First-principles data

At the r2SCAN+rVV10 (on a learned potential's structures, which DFT didn't relax again where its forces were small, with any size correction from that potential's own relaxations) level, SbI (C2/m) shows an activation energy for iodine migration by the vacancy mechanism along the most favourable path of 0.65 eV.